Simulation summary

Formula  Case  Theory  Remark  Energy relative to the polar phase [meV per 5-atom cell]
single-layer α-In2Se3-structured Al2SeTe2 with atomic planes Se/Al/Te/Al/Te from the bottom up  the polar form is the one with its fourfold metal below, in a form with sixfold metals and the middle anion off-centre, on its own relaxed lattice  r2SCAN+rVV10  not checked against measurements  85.23
an α-In2Se3-type monolayer of Ga2O3  in a form with sixfold metals and the middle anion off-centre, on the polar form's lattice  PBEsol  not checked against measurements  80.23